Calculated properties

r2SCAN run on Na₃Mn₂P₃ (No. 4) finished: ΔE_f = -0.63 eV/atom
r2SCAN run on TaMo₂C₂ (No. 60) finished: ΔE_f = -0.32 eV/atom
r2SCAN+rVV10 run on ThTe (No. 225) finished: ΔE_f = -1.18 eV/atom
r2SCAN run on BaLaV4As4 (P4/mmm) finished: ΔE_f = -0.93 eV/atom
r2SCAN+rVV10 run on Ti₂MnNiSi₂ (No. 11) finished: ΔE_f = -0.77 eV/atom
r2SCAN+rVV10 run on YSnVS₅ (No. 12) finished: ΔE_f = -1.26 eV/atom
r2SCAN run on ThGaSi (No. 74) finished: ΔE_f = -0.68 eV/atom
r2SCAN+rVV10 run on CuAlSnF₇ (No. 19) finished: ΔE_f = -2.78 eV/atom
r2SCAN+U+rVV10 run on Hg2MnF6 (Pca21) finished: ΔE_f = -2.07 eV/atom
r2SCAN+U run on NiSnO₃ (No. 63) finished: ΔE_f = -1.59 eV/atom
r2SCAN+rVV10 run on rhombohedral InSe finished: ΔE_f = -0.65 eV/atom [expt.: formation enthalpy = -118 kJ/mol, or -0.6115 eV/atom (rhombohedral, 298 K)]
r2SCAN run on YPdRuO₅ (No. 10) finished: ΔE_f = -1.77 eV/atom